DFT results

HSE06 predicts that Li in an interstitial position next to a Cu-on-Zn substitution (Li_i–Cu_Zn) in wurtzite zinc monoxide (charge +1, spin 1/2, about C1 symmetry, nucleus: O with 1 Cu at 1.96 Å and 3 Zn at 2.00 to 2.02 Å, 1.96 Å from the atom with the most spin) has an isotropic ¹⁷O hyperfine constant A_iso of -34.7 MHz, an anisotropic part b of the ¹⁷O hyperfine interaction (A∥ = a_iso + 2b) of -13.8 MHz, a ¹⁷O quadrupolar coupling constant CQ of -1.97 MHz, a quadrupole asymmetry parameter of 0.32, a ∫(ρ↑ − ρ↓) dV over the atom's Voronoi cell of 0.076 electrons and a s-projected spin magnetization within the atom's PAW sphere of 0.005 electrons.
PBE0-D3(BJ) gives gaseous CH2CHNCCH2 a minimum C–H bond length of 1.080 Å, a r_max(C–H) of 1.09 Å, a shortest carbon-carbon distance of 1.300 Å, a length of the longest C-C bond of 1.33 Å, a minimum C–N bond length of 1.220 Å and a r_max(C–N) of 1.40 Å.
r²SCAN+rVV10 gives the band of the scissor of CH2 bonded to C and Si (one mode per cell) at the reacting site after the step N-H* + Si(nPr)(OMe)3 → N-Si(nPr)(OMe)2* + MeOH on β-Si3N4(0001) with 6.0 NH2 and 6.0 NH per nm² (1.5 nm² cell) (remark: such values missed their lab check in r2SCAN+rVV10; the product may have lower forms) an ω_harm of 1434 cm⁻¹ and a harmonic frequency with H replaced by D of 1054 cm⁻¹.
r²SCAN predicts that an In atom (bonded to 6 O; 3.91 Å from the defect) at an O vacancy holding one H (charge -1; as H on metal; the missing O was bonded to 2 In and 2 Zn; nearest metals In at 1.7 Å, In at 2.0 Å, Zn at 2.3 Å, Zn at 2.9 Å and Ga at 3.6 Å) in amorphous In-Ga-Zn-O (In:Ga:Zn = 5:1:3) (remark: such values missed their lab check, which had only other elements; a learned potential made the glass; it may ionize in a larger cell; metals trap two of the electrons, and in HSE06 such forms are almost never as stable as charge +1) has a ¹¹⁵In quadrupolar coupling constant C_Q of -205 MHz and a η (EFG) of 0.66.
HSE06 predicts that an adatom of H on free-standing monolayer WSe2 (2H) under 2% biaxial compression (remark: the same atoms are lower as another defect; not checked against measurements) has a neutral defect formation energy referenced to H2 gas of 2.05 eV.
r²SCAN+rVV10 predicts that the reaction O(g) → O(surface) on cubic-phase TaN (100) surface, bare before adsorption, with 10.4 × 10¹⁴ O atoms/cm² adsorbed (0.77 nm² cell) (remark: not checked against measurements; a lower structure may exist; a rebuilt layer, which a real surface needn't reach; r2SCAN+rVV10's magnetism here may be an artefact; the slab may be too thin; the starting surface has a lower form) has a mean energy of reaction for building up this coverage from zero of -7.39 eV.
r²SCAN+rVV10 predicts that the band of the bend of OH bonded to Si (one mode per cell) at the reacting site after the step Hf-O-H* + Zr(NMe2)4 → Hf-O-Zr(NMe2)3* + HNMe2 (earlier: HfCl4 binds at O-H and loses Cl as HCl, then H2O replaces the grafted group's Cl with OH, releasing HCl (three times)) on hydroxylated (101) face of α-cristobalite SiO2 with 4.9 OH nm⁻² present as single silanols (1.6 nm² cell) (remark: such values missed their lab check in r2SCAN+rVV10; the product may have lower forms) has an ω_harm of 1338 cm⁻¹ and a harmonic frequency with H replaced by D of 959 cm⁻¹.
rev-vdW-DF2 gives the reaction Ru(cod)(CO)3* → Ru(cod)(CO)2* + CO* on Ru(0001) precovered with 10.1 H per nm² (1.59 nm² cell, cod: 1,5-cyclooctadiene) (remark: this method missed its lab check on clean surfaces' barriers; a bond is so stretched that an adsorbate may be little more than its pieces; a ligand is bound by another atom than usual; the search may have missed a lower arrangement of the layer) an activation energy from the adsorbed reactant of 0.05 eV.
r²SCAN with half a core hole gives an O atom (neighbours Ga at 1.82 Å (which has 4 O), Ga at 1.89 Å (4 O), Zn at 1.97 Å (4 O)) in low-density non-crystalline InGaZnO4 (mass density 5.53 g/cm³) (defect-free, quenched sample 7, 1 eV broadening, energy scale calibrated to ZnO's measured peak) (remark: such values missed their lab check; a learned potential made the glass) an oxygen K-edge XAS onset (0.25 Mb cross-section threshold) of 532.79 eV, a normalized first moment of the O K-edge XAS spectrum over 528–548 eV of 538.96 eV and an O K-edge XAS peak position (only peak) of 535.6 eV.
r²SCAN with semicore states gives an In atom (bonded to 6 O at 2.04 to 2.54 Å) in amorphous In-Ga-Zn-O (In:Ga:Zn = 3:2:1) (defect-free, quenched sample 3) (remark: such values missed their lab check, which had only other elements; a learned potential made the glass) a ¹¹⁵In quadrupolar coupling constant C_Q of -189 MHz.
PBEsol ΔSCF on r²SCAN+rVV10 geometries gives an N atom (bonded to 2 C and Si) of intact adsorbed SiMe2(NMe2)2 on fluorinated (001) surface of monoclinic HfO2 with a bridging F coverage of 7.6 nm⁻² (coverage 0.95 per nm²) (remark: its lab check passed, but had no case like this; one of several forms of this termination; the surface is metastable, as it has a lower form) a N 1s core-level binding energy (CLBE, from the surface's pre-adsorption vacuum level, aligned to one measured peak) of 404.23 eV.
rev-vdW-DF2 gives TaCl5 adsorbed on Si-terminated TaSi2(10-12) precovered with 6.5 I per nm² (1.53 nm² cell) (remark: the surface itself rearranges; an adsorbed state may be short-lived; the search may have missed a lower arrangement of the layer) a total net Bader charge summed over the adsorbate atoms of -0.16 e, a change in surface work function after adsorption of 0.30 eV and a harmonic ν_max of the adsorbate of 393 cm⁻¹.